{"formula": "NiRhPt6", "sg": "No. 123", "xc": "DFT (r2SCAN)", "nickel 3d occupation number per atom": 8.7, "normalized first moment of the occupied Ni 3d projected density of states about EF [eV]": -2.02, "rhodium 4d occupation number per atom": 8.2, "normalized first moment of the occupied Rh 4d projected density of states about EF [eV]": -2.78, "platinum 5d occupation number per atom": 8.9, "normalized first moment of the occupied Pt 5d projected density of states about EF [eV]": -3.63}